Calculated properties

r²SCAN run on MoRu3Cu2 (P-6m2) finished: DOS within ~0.4 eV of EF = 1.042 states/eV per atom
GGA-PBEsol run on half-Heusler copper manganese antimonide, tin at the antimony position (SnSb), sublattice concentration 1/8 (remark: not the ground state) finished: DOS within ~0.4 eV of EF = 0.493 states/eV per atom, spin polarisation near the Fermi level = -33.05 %, net spin magnetization integrated over the cell = 33.67 μ_B, largest on-site spin moment = 3.804 μ_B
GGA-PBEsol run on NiCu (P-6m2), cobalt at the copper position (CoCu), 5.56% Co substitution finished: DOS within ~0.4 eV of EF = 1.140 states/eV per atom, spin polarisation near the Fermi level = -32.88 %, net spin magnetization integrated over the cell = 6.694 μ_B
revTPSS run on orthorhombic chromium monoboride, neutral hydrogen interstitial (H_i), 24-site supercell finished: DOS within ~0.4 eV of EF = 0.650 states/eV per atom